With r2SCAN meta-GGA, we obtain for Mg2Si2As3P (space group C2) a lattice thermal conductivity along the most conductive direction at 300 K (BTE, r2SCAN) of 18.34 W/(m K).
With r2SCAN meta-GGA, we obtain for LiSbO3 (space group R-3) a lattice thermal conductivity along the most conductive direction at 300 K (BTE, r2SCAN) of 12.43 W/(m K).